At the HSE06 level, Al2Ca3Ge2 [Immm] (r2SCAN-relaxed structure, a < b < c) shows a Fermi velocity averaged over the Fermi surface of 6.08 ×10⁵ m/s.
According to r2SCAN ΔSCF on r2SCAN+rVV10 geometries, a surface Hf atom (bonded to 6 O, and to N of the adsorbate; 1.8 Å below the adsorbate-free surface's top heavy atom; one of 2 alike) beside reacted Zr(NMe2)4 (split into C6H18N3Zr (on Hf and O) and C2H7N (with H from the slab, with no bond to the surface)) on hydroxylated monoclinic HfO2(-111) surface (2.3 terminal OH/nm², 2.3 bridging OH/nm²) (adsorbed at a surface density of 0.76 × 10¹⁴ per cm²) (remark: its lab check passed, but had no case like this; other products may be lower; less sure for a transition metal in a compound) has a Hf 4f7/2 core-level shift with respect to the substrate line of -0.05 eV, an initial-state contribution to the substrate-referenced hafnium 4f7/2 binding-energy shift of -0.02 eV and a final-state contribution to the Hf 4f7/2 core-level shift relative to the substrate peak of -0.03 eV.
According to ωB97X-D3(BJ), the exchange reaction ScCl3(g) + Si2H6(g) → ScHCl2(g) + SiH3SiH2Cl(g) has a distance between the Sc and Cl atoms of the reacting bond in the first reactant of 2.27 Å, a Mayer bond order (MBO) of the reactive Sc–Cl bond in the first reactant of 1.09, a Hirshfeld charge of Sc in the first reactant of 0.70 e, a Si–H bond length (reacting bond, second reactant) of 1.49 Å, a Mayer bond order in reactant 2 of the Si–H bond involved in the reaction of 0.95 and a Hirshfeld charge of the reacting Si atom in the second reactant of 0.2 e.
At the PBEsol on r2SCAN geometries level, an extra Ga atom in amorphous WN (relaxed from the largest voids, mean over sites) (remark: the same calculation in r2SCAN missed its lab check; a learned potential made the glass; some hops end in hardly any well; the glass settled further at some sites; a lower path may be missing; other atoms move most in some hops; single hops understate the barrier to diffusion) shows a minimum single-hop barrier of 1.81 eV and an E_sol at the saddle point of the easiest hop, referenced to bulk Ga of 2.25 eV.